Computed values

HSE06 + spin-orbit coupling run on AlCoMnTa (F-43m), n-type carriers finished: Seebeck coefficient at 900 K (doping 1e+18 per cm³) = -809 μV/K, Seebeck coefficient at 900 K (doping 1e+19 per cm³) = -665 μV/K, Seebeck coefficient at 900 K (doping 1e+20 per cm³) = -468 μV/K, Seebeck coefficient at 900 K (doping 1e+21 per cm³) = -281 μV/K
r2SCAN meta-GGA run on Ge4Y5 (Cmce) finished: plasma energy (a) = 0.67 eV, plasma energy (b) = 2.7 eV, plasma energy (c) = 2.7 eV
r2SCAN + spin-orbit coupling run on CuLa2S4 (P2_1/c), valence-band holes finished: Seebeck coefficient at 600 K (doping 1e+18 per cm³) = 659 μV/K, Seebeck coefficient at 600 K (doping 1e+19 per cm³) = 461 μV/K, Seebeck coefficient at 600 K (doping 1e+20 per cm³) = 264 μV/K, Seebeck coefficient at 600 K (doping 1e+21 per cm³) = 84 μV/K
HSE06 + spin-orbit coupling run on O6SrTeTi (P312), n-type carriers finished: Seebeck coefficient at 300 K (doping 1e+18 per cm³) = -489 μV/K, Seebeck coefficient at 300 K (doping 1e+19 per cm³) = -294 μV/K, Seebeck coefficient at 300 K (doping 1e+20 per cm³) = -124 μV/K, Seebeck coefficient at 300 K (doping 1e+21 per cm³) = -36 μV/K
r2SCAN meta-GGA run on GaO6Sc3 (R-3) finished: isochoric specific heat at 298 K = 0.624 J/(g K)
r2SCAN meta-GGA run on Ag2MgS4Sn (I-4), Sn 3d level, reference: white tin, in space group 141 finished: binding energy from the valence band top = 485.89 eV, binding energy shift = 0.99 eV, initial state part of the shift = 0.00 eV, screening part of the shift = 0.99 eV
r2SCAN meta-GGA run on F7HfLa (P2_1) finished: refractive indices for light polarised (at θ = 82° from z and φ = 0° from x) = 1.476, refractive indices for light polarised (along b) = 1.477, refractive indices for light polarised (at θ = 8° from z and φ = 180° from x) = 1.485
r2SCAN meta-GGA run on Hf2K2O5 (Pnna) finished: electronic permittivity = 3.45, ionic permittivity = 13.3, refractive index = 1.86, birefringence = 0.092, reflectance below the gap = 0.090, electronic polarisability = 14.5 Å³ per formula unit
r2SCAN meta-GGA run on weberite-type Dy3O7Ta (C222_1) finished: strongest Raman line = 795 cm-1, strongest Raman line percent of area = 22, strongest Raman line efficiency = 120 ×10⁻⁹ per cm per sr, total Raman efficiency = 550 ×10⁻⁹ per cm per sr, mean electronic permittivity = 4.23
r2SCAN meta-GGA run on Cu2PdO4 (P-1), at 600 K finished: lattice thermal conductivity (a) = 7.7 W/(m K), lattice thermal conductivity (b) = 6.4 W/(m K), lattice thermal conductivity (c) = 6.7 W/(m K)
r2SCAN+rVV10 and r2SCAN run on SiTe (C2) finished: mean longitudinal polar phonon = 20 meV
HSE06 + spin-orbit coupling run on FInMoO4 (C2/m), n-type carriers finished: Seebeck coefficient at 900 K (doping 1e+18 per cm³) = -773 μV/K, Seebeck coefficient at 900 K (doping 1e+19 per cm³) = -575 μV/K, Seebeck coefficient at 900 K (doping 1e+20 per cm³) = -376 μV/K, Seebeck coefficient at 900 K (doping 1e+21 per cm³) = -175 μV/K